## Rb₂ThO₃ (C2/m, #12)
HSE06 results
calculated direct gap Eg^dir: 4.88 eV

## La₂NBr₂Cl (Ibam, #72)
HSE06 results
calculated direct gap Eg^dir: 4.21 eV